Calculated properties

formula  case  method  remark  result
initially bare Si(100), with buckled dimers (p(2×2)), after adsorbing 8.5 Br per nm²  1.18 nm² cell  r2SCAN+rVV10  a rebuilt layer, which a real surface needn't reach  Q_Bader (mean) of added Br bound to 1 Si -0.68 e; mean Br-Si bond distance for added Br coordinated to 1 Si 2.222 Å
initially bare α-quartz SiO2(0001), closed by siloxane bridges, after adsorbing 1.4 HCl per nm²  1.44 nm² cell  r2SCAN+rVV10  a rebuilt layer, which a real surface needn't reach  Q_Bader (mean) of added H bound to 1 O 0.64 e; mean H-O bond distance for added H coordinated to 1 O 0.972 Å
surface-aminated monoclinic HfO₂(001) with 3.8 × 10¹⁴ bridging NH₂/cm² and 3.8 × 10¹⁴ bridging OH/cm², after adsorption of 1.9 × 10¹⁴ HCl/cm²  simulation cell with a 1.05 nm² cross-section parallel to the surface  r2SCAN+rVV10  a rebuilt layer, which a real surface needn't reach; the starting surface has a lower form  Q_Bader (mean) of added Cl bound to 2 Hf -0.73 e; mean Cl-Hf bond distance for added Cl coordinated to 2 Hf 2.689 Å
initially bare a-Al₂O₃ with 2.7 HF adsorbed per nm²  simulation cell with a 1.11 nm² cross-section parallel to the surface  r2SCAN+rVV10  a rebuilt layer, which a real surface needn't reach; one patch of a glass that a learned potential made  Q_Bader (mean) of added H bound to 1 O 0.62 e; mean H-O bond distance for added H coordinated to 1 O 0.965 Å
a rearranged form of amorphous Si3N4 with NH2 and NH, after replacing 1.7 NH2 per nm² by Cl  1.16 nm² cell  r2SCAN+rVV10  one patch of a glass that a learned potential made  Q_Bader (mean) of added Cl bound to 1 Si -0.80 e; mean Cl-Si bond distance for added Cl coordinated to 1 Si 2.105 Å
initially bare Si0.5Ge0.5(100), with buckled dimers (p(2×2)), after adsorbing 6.5 F per nm²  simulation cell with a 1.23 nm² cross-section parallel to the surface  r2SCAN+rVV10  a rebuilt layer, which a real surface needn't reach; one random arrangement of the alloy  Q_Bader (mean) of added F bound to 1 Si -0.87 e; mean F-Si bond distance for added F coordinated to 1 Si 1.594 Å
initially bare anatase TiO2(101), after adsorbing 5.2 HF per nm²  1.16 nm² cell  r2SCAN+rVV10  -  Q_Bader (mean) of added H bound to 1 O 0.63 e; mean H-O bond distance for added H coordinated to 1 O 0.962 Å